We ran PBEsol on TiBiAl2O6 (titanium bismuth aluminum oxide) (R32) and found that its formation energy is -2.44 eV/atom.
When SrAl2ZrO6 (strontium aluminum zirconium oxide) (R32) is calculated with SCAN, the formation energy is -3.39 eV/atom.
When Al3B4N8Y (Pmm2) is calculated with MACE-MPA-0 (machine-learned potential) (remark: doubtful: it includes the strain energy of another functional's geometry), the formation energy is -0.63 eV/atom.
When RuNbO4 (ruthenium niobium oxide) (Cmmm) is calculated with LDA, the formation energy is -2.23 eV/atom.
When Ba2ZrMnO6 (barium zirconium manganese oxide) (P4/mmm) is calculated with PBEsol (remark: doubtful: it includes the strain energy of another functional's geometry), the formation energy is -2.93 eV/atom.
We ran PBEsol on HfTiNbN3 (P3m1) and found that its formation energy is -1.66 eV/atom.
When Ge2PbSi5 (R3m) is calculated with LAK (remark: doubtful: it includes the strain energy of another functional's geometry), the formation energy is 0.22 eV/atom.
We ran PBE on BC2Co7Zn5 (Pmma) and found that its formation energy is -0.01 eV/atom.